DFT results

1. a-InGaZnO4 model prepared by cooling at 270 K/ps, O atom (bonded to 2 In and 1 Ga; 3.92 Å from the defect) at an O vacancy holding one H (charge +1; as H on metal; the missing O was bonded to 2 In, 1 Ga and 1 Zn; nearest metals In at 2.0 Å, Zn at 2.2 Å, In at 2.8 Å, Ga at 3.3 Å and Ga at 3.5 Å): LAK on r2SCAN geometries (remark: such values missed their lab check; a learned potential made the glass; includes a lasting rearrangement of the glass) electric quadrupole coupling constant C_Q of the O-17 nucleus 3.94 MHz